Li$_2$In$_2$SiS$_6$ (No. 9)
functional: r²SCAN
shear modulus: 18.8 GPa
Young's modulus: 46.7 GPa
Poisson ratio: 0.24
density: 3.13 g/cm³
hydrostatic bulk modulus: 29.6 GPa
universal anisotropy index: 0.27
experimental value: density 3.203 g/cm³ (monoclinic, from X-ray cell)